DFT results

Crystal, Case, Functional, Remark, Reaction energy of the ligand's uptake [eV]
(112̄0) surface of α-AlF₃, "reaction Al(C2H5)* + F* + Zn(C2H5)2(g) → Al(C2H5)2* + ZnF(C2H5)(g) at a top Al atom (originally bonded to 5 F), 1.39 nm² surface cell", HSE06-D3(BJ)//r²SCAN+rVV10, not checked against measurements; a state may be metastable, 2.09